Ti-for-Rh substitution at the coincidence-site-lattice interface of RhAl(110) with O-terminated α-quartz SiO2(0001) (one solute atom per 1.25 nm², matched at 10:6 surface cells, rotated by 0°, SiO2 strained by 0.9% and -1.1%) was studied in GGA-PBEsol (remark: not checked against measurements; an idealized interface, with no sites tried inside the SiO2; the partner has distorted), where its impurity segregation energy at the most favourable site with respect to a substitutional lattice site in bulk RhAl (negative = exothermic) equals -4.90 eV.